Simulation summary

## amorphous SiO2 with 4.1 OH per nm², band of the scissor of CH2 bonded to C and N (mixed with the antisymmetric deformation of CH3 bonded to C; one mode per cell) at the reacting site after the step O-H* + SiMe3(NEt2) → O-SiMe2(NEt2)* + CH4, 1.5 nm² cell
DFT (PBEsol) results
remark: such values missed their lab check in r2SCAN+rVV10; one small patch, and a learned potential made the glass; the product may have lower forms
harmonic wavenumber: 1415 cm-1